DFT results

amorphous Ga-Zn oxide (Ga:Zn = 2:1), Ga atom (neighbours O at 1.83, 1.84 and 1.88 Å; H at 1.56 Å; nearest metal Ga at 2.96 Å; 1.56 Å from the defect) at interstitial H (charge -1; as H on metal; nearest metals Ga at 1.6 Å, Ga at 2.1 Å, Ga at 2.9 Å, Zn at 3.1 Å and Zn at 3.2 Å); HSE06 ΔSCF on r2SCAN geometries (remark: not checked against measurements; a learned potential made the glass; usually not the lowest form at this charge; includes a lasting rearrangement of the glass; without the cell's charged background, about 0.2 eV higher per unit of positive charge); core-electron binding energy shift ΔCEBE of Ga 2p from the Ga mean in the defect-free film: -0.47 eV
alpha-alumina (space group R-3c), F interstitial defect; r2SCAN with HSE06 band edges (remark: a lower state may be missing; the carriers may be the host's own; a charge may not be stable); highest stable defect charge state: 3 e
CH3C(CH)CH2* dissociation to CH3C(CH)CH* + H* on the NiAl(110) surface exposing both Al and Ni; optB88-vdW//rev-vdW-DF2 (remark: the same calculation in rev-vdW-DF2 missed its lab check); activation energy from the adsorbed reactant: 0.67 eV
β-phase Ga2O3(010) surface after hydroxylation, with areal densities of 5.8 nm⁻² for terminal OH and 5.8 nm⁻² for bridging OH, reaction (O)2GaMe* + H2O → (O)2Ga(OH)* + CH4 (co-reactant's ligand exchange; following O-H* + GaMe3 → O-GaMe2* + CH4 and then O-H* + O-GaMe2* → (O)2GaMe* + CH4; the grafted Ga is bonded to two O and two OH of the surface), 1.37 nm² slab cell; transition-state theory on r2SCAN+rVV10 (remark: this method missed its lab check on barriers; a higher saddle may lie on the way; a lower path may exist; the barrier may be largely the molecule's release from another site); log10 of the number of barrier crossings per second per free site from the gas at 1 Torr, 300 °C: -1.0; log10 of the number of barrier crossings per second per free site from the gas at 1 Torr, 400 °C: -0.6; log10 of the rate constant in s⁻¹ from the adsorbed state at 100 °C: -5.7; log10 of the rate constant in s⁻¹ from the adsorbed state at 200 °C: -1.8; log10 of the rate constant in s⁻¹ from the adsorbed state at 300 °C: 0.7; log10 of the rate constant in s⁻¹ from the adsorbed state at 400 °C: 2.5
isolated Cr⁰–Rh⁰ atom pair, lowest-energy state found, classical scattering from the repulsive branch, as a function of c.m. collision energy; scalar-relativistic MP2 (remark: not checked against measurements; less sure, as one determinant describes the pair poorly; far from CCSD(T), as second order isn't enough); MTCS at 100 eV: 3.62 Å²; MTCS at 300 eV: 2.37 Å²; MTCS at 1000 eV: 1.36 Å²; MTCS at 3000 eV: 0.717 Å²
Ta(CH3OH)(NH2)(ads) → Ta(NH2)(ads) + CH3OH(ads) on ε-TaN(10-11) (N termination); rev-vdW-DF2 (remark: this method puts whole depositions too far uphill); reaction energy E_rxn, non-interacting separate adsorbates: -0.15 eV
low-density a-InGaZnO4 model with ρ = 5.24 g·cm⁻³, O atom (bonded to 2 Ga and 1 Zn; 3.08 Å from the defect) at an O vacancy holding one H (charge -1; as H on metal; the missing O was bonded to 2 In and 2 Zn; nearest metals In at 1.7 Å, Zn at 1.8 Å, In at 2.1 Å, Zn at 2.3 Å and Ga at 3.4 Å); HSE06 on r2SCAN geometries (remark: such values missed their lab check; a learned potential made the glass; it may ionize in a larger cell; metals trap two of the electrons, and in HSE06 such forms are almost never as stable as charge +1); ¹⁷O quadrupolar coupling constant C_Q: 5.40 MHz
HfO2 (space group Pca21), Al on Hf's site next to N on O's site, in its lowest form at each charge; DD-r2SCAN (remark: the supercell may bias an open shell's anisotropy; not checked against measurements); lowest eigenvalue of the elastic dipole tensor in charge state +3, with the Fermi level at the VBM (positive for lattice expansion): -1.2 eV; elastic dipole P_mid (intermediate eigenvalue, positive for outward expansion of the crystal), charge +3, EF = VBM: 1.9 eV; P_max(q = +3, EF = E_VBM), largest eigenvalue of the elastic dipole tensor (positive = expansion): 7.3 eV
gaseous HfCl3(NMe2), name: trichloro(dimethylamido)hafnium; ωB97M-V without VV10//ωB97X-D3(BJ) (remark: not checked against measurements); orientationally averaged static electronic polarizability: 17.2 Å3
gaseous Ir(Me-amd)(CO), name: carbonyl(N,N'-dimethylacetamidinato)iridium; ωB97X-D3(BJ); Ir Hirshfeld charge: 0.06 e; Hirshfeld charge on the N,N'-dimethylacetamidinato ligand: 0.05 e; Hirshfeld charge on the CO ligand: -0.10 e
bare TiN(100), reaction BuPO3H2 → O2P(OH)Bu* + H* (by O-H scission, with the H going to the surface's N; BuPO3H2 = butylphosphonic acid), 1.16 nm² cell, gas at 10 Pa; transition-state theory on r2SCAN+rVV10 (remark: this method missed its lab check on sticking probabilities; no saddle was found; the adsorbed molecule has all but reacted; the product can fall back, so it assumes a further step that takes 1 s); log10 of the net rate per site in s⁻¹ at 150 °C, ignoring competing reactions: 4.3; log10 of the net rate per site in s⁻¹ at 250 °C, ignoring competing reactions: 4.3; log10 of the net rate per site in s⁻¹ at 350 °C, ignoring competing reactions: 4.2; log10 of the net rate per site in s⁻¹ at 450 °C, ignoring competing reactions: 2.7
one magnesium atom incorporated in gamma-phase TiAl at the aluminum lattice site 5.5 Å below the (110) surface terminated by aluminum, indices in the basis of the four-atom cell's lattice vectors; RPBE on rescaled rev-vdW-DF2 geometries (remark: the same calculation in rev-vdW-DF2 missed its lab check on pure metals); E_sub (Mg replacing Al, solid Mg and Al as references): 1.33 eV
AlSb (space group F-43m), slip by 1/2[1-10] on (111), in the shuffle set, under 2% compressive biaxial strain in the plane; HSE06 on r2SCAN geometries (remark: not checked against measurements); unstable stacking-fault energy, also relaxed sideways: 882 mJ/m²
gas-phase ion-pair formation e⁻ + TiCpH2 → TiCpH⁺ + H⁻ + e⁻; CCSD(T)//ωB97X-D3(BJ) (remark: not checked against measurements); thermochemical threshold at 0 K: 8.43 eV
CH4(ads) → CH3(ads) + H(ads) on Si-terminated Mo3Si(110); RPBE//rev-vdW-DF2 (remark: not checked against measurements); reaction energy E_rxn, non-interacting separate adsorbates: 0.45 eV
gas-phase dissociative ionization e⁻ + MgCp(SH) → MgCp + SH⁺ + 2 e⁻; r2SCAN-D4//ωB97X-D3(BJ) (remark: not checked against measurements); thermochemical threshold at 0 K: 13.91 eV